YPdPt in #63
functional: DFT-r2SCAN
optical dielectric constant (real part, 633 nm): -0.72
imaginary part of the dielectric function at 633 nm: 16

NaSn5 in #113
functional: DFT-r2SCAN
optical dielectric constant (real part, 633 nm): 6.3
imaginary part of the dielectric function at 633 nm: 22

ordered Ba0.5Sr0.5Bi2 in #6
functional: r2SCAN+rVV10
optical dielectric constant (real part, 633 nm): 4.1
imaginary part of the dielectric function at 633 nm: 23

Y2PtCuGa4 in #38
functional: DFT-r2SCAN
optical dielectric constant (real part, 633 nm): 0.43
imaginary part of the dielectric function at 633 nm: 24

CaNiIr2Al4 in R-3m
functional: DFT-r2SCAN
optical dielectric constant (real part, 633 nm): -5.7
imaginary part of the dielectric function at 633 nm: 18

Ag6Zn5 in #12
functional: DFT-r2SCAN
optical dielectric constant (real part, 633 nm): -20
imaginary part of the dielectric function at 633 nm: 18

Ba2PdGa10 in #139
functional: DFT-r2SCAN
optical dielectric constant (real part, 633 nm): -1.4
imaginary part of the dielectric function at 633 nm: 21

Ni2TiGe in #225
functional: DFT-r2SCAN
optical dielectric constant (real part, 633 nm): 18
imaginary part of the dielectric function at 633 nm: 15